DFT results

Calculations on Ba₄BiAsO in #63 with r2SCAN+rVV10 yield an energy offset between the first and second valence bands of 0.00 eV.
Calculations on ThB2C in R-3m with r2SCAN yield a bare intraband plasma frequency ħω_p of 3.91 eV, a minimum unscreened plasma energy over polarizations of 3.47 eV, a lowest plasmon energy ħω_pl of 17.00 eV, a total solar absorptance of an opaque surface of 52 %, a visible light transmittance of a 10 nm film of 26 % and a width of the energy range where the principal components of Re ε differ in sign of 0.00 eV.